First-principles data

1. Al4 Ta2 Zr1 [I4/mmm]: PBEsol with spin–orbit coupling maximum phonon energy 53 meV
2. ordered GaSb₀.₁₂₅As₀.₈₇₅ [F4̄3m]: r²SCAN averaged Ga self-IFC 148 N/m, averaged Sb self-IFC 195 N/m, averaged As self-IFC 173 N/m
3. Cu1 Eu1 Sb1 [P6₃/mmc]: r²SCAN averaged Eu self-IFC 64 N/m, averaged Cu self-IFC 71 N/m, averaged Sb self-IFC 119 N/m
4. B4 Nb1 Zr1 [P6/mmm]: r²SCAN plasma energy ħω_p along a 7.2 eV, Drude plasma energy ħω_p in the c direction 6.6 eV
5. Y6WO12 [R-3]: r²SCAN a-axis thermal pressure coefficient at room temperature 3.8 MPa/K, compressive thermal stress along b per unit temperature rise in a fixed cell at room temperature 3.8 MPa/K, temperature derivative of thermal pressure in the c direction at room temperature 3.5 MPa/K
6. In1 Pd2 [Pnma]: r²SCAN plasma energy ħω_p along a 3.7 eV, plasma energy ħω_p in the b direction 5.3 eV, Drude plasma energy ħω_p in the c direction 6.4 eV
7. KSeCN [P21/c]: r2SCAN and r2SCAN+rVV10 high-frequency dielectric constant ε_∞ 2.80, ε_ionic 2.06, index of refraction (n) 1.67, double refraction 0.188, below-bandgap Fresnel reflectance 0.064, electronic polarisability 8.33 Å³ per formula unit
8. titanite-type CaSi₂O₅ [C2/c]: r²SCAN highest LO frequency of the IR-active modes 1053 cm-1
9. F5 O7 V4 [P1], T = 300 K: r2SCAN+U median free path ℓ of the phonons that carry heat 6.2 nm, κ-weighted median phonon speed 3.0 km/s, τ_median of heat-conducting phonons 2.2 ps
10. Bi1 S2 [P2₁]: HSE06 with spin–orbit coupling Seebeck coefficient α (undoped, direction of maximum σ, T = 600 K) -293 uV/K, Seebeck coefficient α (undoped, direction of maximum σ, T = 900 K) -318 uV/K, Seebeck coeff. (intrinsic, 2nd most conductive direction, 600 K) -384 uV/K, Seebeck coeff. (intrinsic, 2nd most conductive direction, 900 K) -240 uV/K, undoped Seebeck coefficient along the third-best conducting direction at 600 K 187 uV/K, undoped Seebeck coefficient along the third-best conducting direction at 900 K 116 uV/K
11. Ba1 Ga4 O7 [P6₃/m]: r²SCAN vibrational Helmholtz energy A_vib at 50 K 67 meV/atom, vibrational Helmholtz energy A_vib at 100 K 65 meV/atom, vibrational Helmholtz energy A_vib at 200 K 56 meV/atom, vibrational Helmholtz energy A_vib at 298 K 39 meV/atom, vibrational Helmholtz energy A_vib at 600 K -47 meV/atom, vibrational Helmholtz energy A_vib at 1000 K -217 meV/atom
12. MgZnSnSe4 [I-4]: r2SCAN+rVV10 Mg c-axis RMS displacement at 298 K 0.133 Å, r.m.s. amplitude of thermal vibration of Mg transverse to the c-axis at T = 298 K 0.119 Å, Zn c-axis RMS displacement at 298 K 0.119 Å, r.m.s. amplitude of thermal vibration of Zn transverse to the c-axis at T = 298 K 0.131 Å, Sn c-axis RMS displacement at 298 K 0.106 Å, r.m.s. amplitude of thermal vibration of Sn transverse to the c-axis at T = 298 K 0.105 Å